Simulation summary

According to PBEsol, N_C (site 2 of 2) in Si₃CGe₂ (space group #8) (1 out of 6) has a N(E) within ~0.4 eV of EF of 0.106 states/eV per atom.
At the PBEsol level, YNi₅ (space group #191) shows a N(E) within ~0.4 eV of EF of 1.211 states/eV per atom, a spin polarization near the Fermi level of -21.54 % and a largest single-site spin moment (m_max) of 0.300 Bohr magnetons.
According to r²SCAN, W₃SiC₄ (space group #215) has a N(E) within ~0.4 eV of EF of 0.455 states/eV per atom.
At the LDA level, NbRuB (space group #189) shows a N(E) within ~0.4 eV of EF of 0.576 states/eV per atom.
At the r²SCAN level, Pb₃SiGe₄ (space group #215) shows a N(E) within ~0.4 eV of EF of 0.118 states/eV per atom.
At the PBE level, LaRh₃B₂ (space group #191) shows a N(E) within ~0.4 eV of EF of 0.454 states/eV per atom.
According to SCAN, Hf_Ta in TaNb₂WRu₂ (space group #99) (1 out of 4) has a N(E) within ~0.4 eV of EF of 0.771 states/eV per atom.
According to PBEsol, β-brass (CuZn) has a N(E) within ~0.4 eV of EF of 0.254 states/eV per atom.
According to PBEsol, Ag substituting for Cu (site 1 of 3) in RhCuAl2 (space group Pmm2) (1 in 6) has a N(E) within ~0.4 eV of EF of 0.320 states/eV per atom.
According to AM05, Sn₃Ge₇ (space group #8) has a N(E) within ~0.4 eV of EF of 0.108 states/eV per atom.
At the SCAN level, P_N (next to 2 Hf and 4 Zr) in HfZr₃N₄ (space group #65) (doped with 25% phosphorus) shows a N(E) within ~0.4 eV of EF of 0.302 states/eV per atom.
According to LDA, NbMoCN (space group P3m1) has a N(E) within ~0.4 eV of EF of 0.364 states/eV per atom.
At the LDA level, InFeO₃ (space group #194) shows a N(E) within ~0.4 eV of EF of 0.542 states/eV per atom, a spin polarization near the Fermi level of -74.70 % and a largest single-site spin moment (m_max) of 2.247 Bohr magnetons.
According to r²SCAN, Nb substituting for Ta in TaWAs2 (space group Pmm2) (25% Nb) has a N(E) within ~0.4 eV of EF of 0.390 states/eV per atom.
At the PBEsol level, an isolated sheet of TiSnSe₄ shows a N(E) within ~0.4 eV of EF of 0.290 states/eV per atom.
At the rev-vdW-DF2 level, neutral Geᵢ in SnGe (space group #164) (36 atoms per supercell) shows a N(E) within ~0.4 eV of EF of 0.453 states/eV per atom.